DFT results

Formula & Symmetry & System & Method & Remark & Result \\
\hline
Nb4InC2P & P-6m2 & As substituting for P, 1 in 4 & HSE06 & - & DOS near E$_{F}$ (about ±0.4 eV) 0.333 states/eV per atom \\
Al3 Cu2 Pd1 Zr3 & #157 & - & r²SCAN+rVV10 & - & DOS near E$_{F}$ (about ±0.4 eV) 0.500 states/eV per atom \\
Ag4 Ca3 Mg7 & #12 & - & r²SCAN-L & - & DOS near E$_{F}$ (about ±0.4 eV) 0.532 states/eV per atom \\
D019 Mg$_{3}$Y & - & - & HSE06 & - & DOS near E$_{F}$ (about ±0.4 eV) 0.618 states/eV per atom \\
La1 Ni1 O3 & #167 & palladium on the nickel site (Pd$_{Ni}$), sublattice concentration 1/8 & r2SCAN & - & DOS near E$_{F}$ (about ±0.4 eV) 0.281 states/eV per atom \\
Ba6 Ga5 N1 & #167 & - & rev-vdW-DF2 & - & DOS near E$_{F}$ (about ±0.4 eV) 0.492 states/eV per atom \\
Ge5 S1 Y8 & #82 & antimony on the germanium site (Sb$_{Ge}$) (site 2 of 2), sublattice concentration 1/10 & r²SCAN+SOC & doubtful: the cells may differ in a second way, such as a distortion that only some of them made, so their differences needn't come from the stated change & DOS near E$_{F}$ (about ±0.4 eV) 0.655 states/eV per atom \\
Li4NbSnF12 & C2/m & - & EV93 & doubtful: the average over energy may be far from the value at the Fermi level itself, and can even change the other way & DOS near E$_{F}$ (about ±0.4 eV) 0.458 states/eV per atom \\
Hf3 Pt1 S4 Te4 & #10 & - & r²SCAN+D3(BJ)-ATM & - & DOS near E$_{F}$ (about ±0.4 eV) 0.249 states/eV per atom \\
O1 Zr3 & #167 & - & BEEF-vdW & - & DOS near E$_{F}$ (about ±0.4 eV) 0.621 states/eV per atom \\
antiperovskite La$_{3}$InO & #221 & neutral vacant lanthanum site (Va$_{La}$), simulation box of 40 atoms & WC & - & DOS near E$_{F}$ (about ±0.4 eV) 0.728 states/eV per atom \\
Ni6 Sb1 Si1 & #123 & copper on the silicon site (Cu$_{Si}$), sublattice concentration 1/4 & PBEsol & - & DOS near E$_{F}$ (about ±0.4 eV) 0.772 states/eV per atom \\
Al4 Au3 Ga1 La2 & #115 & tin on the aluminum site (Sn$_{Al}$) (site 2 of 3), 25% Sn doping & HSE06 & - & DOS near E$_{F}$ (about ±0.4 eV) 0.286 states/eV per atom \\
Cu1 Ni1 Sc1 & #107 & palladium on the copper site (Pd$_{Cu}$), sublattice concentration 1/9 & r2SCAN & - & DOS near E$_{F}$ (about ±0.4 eV) 0.682 states/eV per atom \\
Al4 Cr2 Zr1 & #139 & - & PBEsol & doubtful: the cells may differ in a second way, such as a distortion that only some of them made, so their differences needn't come from the stated change & DOS near E$_{F}$ (about ±0.4 eV) 0.736 states/eV per atom \\
Os2 Si2 Y1 & #139 & neutral osmium on the silicon site (Os$_{Si}$), simulation box of 25 atoms & BEEF-vdW & - & DOS near E$_{F}$ (about ±0.4 eV) 0.582 states/eV per atom \\
Ir1 Nb1 & #51 & (001) facet, slab thickness = 9.6 Å & HSE06 & - & DOS near E$_{F}$ (about ±0.4 eV) 0.730 states/eV per atom \\
dihafnium silicide (Hf$_{2}$Si) & #140 & gold on the silicon site (Au$_{Si}$), sublattice concentration 1/8 & mBEEF & - & DOS near E$_{F}$ (about ±0.4 eV) 0.599 states/eV per atom \\
Ag2 Ti3 & #139 & lead on the silver site (Pb$_{Ag}$), sublattice concentration 1/18 & r²SCAN-L & - & DOS near E$_{F}$ (about ±0.4 eV) 1.086 states/eV per atom \\
Ca1 Cu1 Ge2 Pt1 & #119 & neutral vacant calcium site (Va$_{Ca}$), simulation box of 25 atoms & r2SCAN & - & DOS near E$_{F}$ (about ±0.4 eV) 0.435 states/eV per atom \\
h-ditungsten trinitride & - & chromium on the tungsten site (Cr$_{W}$), sublattice concentration 1/16 & r2SCAN & - & DOS near E$_{F}$ (about ±0.4 eV) 0.375 states/eV per atom \\
NbMoSi & Pnma & neutral Nb vacancy, 24-atom cell & r²SCAN+SOC & - & DOS near E$_{F}$ (about ±0.4 eV) 0.570 states/eV per atom \\
SrCuO2 & Cmcm & - & AM05 & - & DOS near E$_{F}$ (about ±0.4 eV) 0.182 states/eV per atom \\
ScAuGa & P63/mmc & neutral Ga vacancy, 36-atom cell & r2SCAN & - & DOS near E$_{F}$ (about ±0.4 eV) 0.490 states/eV per atom \\
Al1 Pd1 Pt1 & #62 & - & AM05 & - & DOS near E$_{F}$ (about ±0.4 eV) 0.343 states/eV per atom \\
Co1 Pd2 Sc4 Zn1 & #166 & neutral vacant cobalt site (Va$_{Co}$), simulation box of 32 atoms & AM05 & - & DOS near E$_{F}$ (about ±0.4 eV) 0.758 states/eV per atom \\
YFe2GeP & I4mm & - & HSE06 & - & DOS near E$_{F}$ (about ±0.4 eV) 0.328 states/eV per atom \\
Ca2 Pd1 Pt3 Si4 & #21 & neutral palladium on the platinum site (Pd$_{Pt}$) (4-fold site), simulation box of 30 atoms & HSE06 & - & DOS near E$_{F}$ (about ±0.4 eV) 0.336 states/eV per atom \\
Cu2BiO4 & C2/c & Pb substituting for Bi, 1 in 4 & rev-vdW-DF2 & - & DOS near E$_{F}$ (about ±0.4 eV) 0.454 states/eV per atom; total spin moment per cell 0.002 μB; largest single-site spin moment (m$_{max}$) 0.000 μB \\
niobium diselenide (NbSe$_{2}$) & #194 & tantalum on the niobium site (Ta$_{Nb}$) (site 1 of 2), sublattice concentration 1/12 & r²SCAN+D3(BJ) & - & DOS near E$_{F}$ (about ±0.4 eV) 0.598 states/eV per atom \\
Ca2 Ga1 Zn7 & #115 & gold on the zinc site (Au$_{Zn}$) (site 2 of 5), 7.14% Au doping & HSE06 & - & DOS near E$_{F}$ (about ±0.4 eV) 0.362 states/eV per atom \\
As1 Rh1 Zr1 & #157 & neutral rhodium on the zirconium site (Rh$_{Zr}$), simulation box of 27 atoms & PBEsol & - & DOS near E$_{F}$ (about ±0.4 eV) 0.590 states/eV per atom \\